AsIrLaO (space group P4/nmm) / DFT (r2SCAN) / calculated energy gap including spin-orbit interaction: 0.00 eV
HfZnZr6 (space group Pm-3) / DFT (r2SCAN) / calculated energy gap including spin-orbit interaction: 0.00 eV
CuAu8Ga2 (space group C2/m) / DFT (r2SCAN) / calculated energy gap including spin-orbit interaction: 0.00 eV
Ni2Se8Ta11 (space group Pnnm) / DFT (r2SCAN) / calculated energy gap including spin-orbit interaction: 0.00 eV